Crystal & Symmetry & lab value & Method & Result \\
\hline
magnesium hafnium titanium oxide (Mg$_{2}$HfTiO$_{6}$) & R3, rhombohedral & - & HSE06 & calculated E$_{g}$^dir 5.57 eV \\
strontium scandium selenide (SrSc$_{2}$Se$_{4}$) & P2/m, monoclinic & - & HSE06 & calculated E$_{g}$^dir 1.60 eV \\
barium cerium thorium arsenide (Ba$_{2}$CeThAs$_{4}$) & Imma, orthorhombic & - & HSE06 & calculated E$_{g}$^dir 0.73 eV \\
magnesium mercury telluride (Mg$_{2}$HgTe$_{3}$) & Fdd2, orthorhombic & - & HSE06 & calculated E$_{g}$^dir 1.99 eV \\
beta-diarsenic tritelluride & R$\bar{3}$m, rhombohedral & As2Te3 (C2/m): band gap = 1.0 eV (298 K); As2Te3 (monoclinic, C2/m): density = 6 g/cm³ (single crystal, 293 K) & HSE06+D3 & calculated E$_{g}$^dir 0.28 eV; crystallographic density D$_{x}$ 6.83 g/cm3 \\
Cu$_{2}$ZnGeTeS$_{3}$ & Cm, monoclinic & - & HSE06 & calculated E$_{g}$^dir 1.13 eV \\
ZrSeS & P3m1, trigonal & - & HSE06 & calculated E$_{g}$^dir 2.05 eV \\
lithium copper vanadium telluride (Li$_{2}$Cu$_{7}$V$_{3}$Te$_{12}$) & Cmm2, orthorhombic & - & r2SCANh & calculated E$_{g}$^dir 0.86 eV; crystallographic density D$_{x}$ 5.55 g/cm3; E$_{hull}$ (compound itself excluded from the hull) 80 meV per atom \\